Calculated properties

DFT-PBEsol predicts that FeAl3N4 (No. 186) has a magnetic moment of 0.00 Bohr magnetons per atom.
DFT (r2SCAN) predicts that NbMoCH (No. 123) has a magnetic moment of 0.00 Bohr magnetons per atom.
DFT (r2SCAN) gives LiO2 (P63/mmc) (remark: the magnetic order is undecided) a magnetic moment of 0.00 Bohr magnetons per atom.
r2SCAN+D4 gives Li7I8 (C2) a magnetic moment of 0.00 Bohr magnetons per atom.
DFT (r2SCAN) gives CdAs2 (No. 33) a magnetic moment of 0.00 Bohr magnetons per atom.
DFT (r2SCAN) gives BaTeF (No. 129) a magnetic moment of 0.00 Bohr magnetons per atom.
DFT (r2SCAN) predicts that chalcopyrite CuBS2 has a magnetic moment of 0.00 Bohr magnetons per atom.
HSE06+D3 gives Cs2Te (P-3m1) a magnetic moment of 0.00 Bohr magnetons per atom.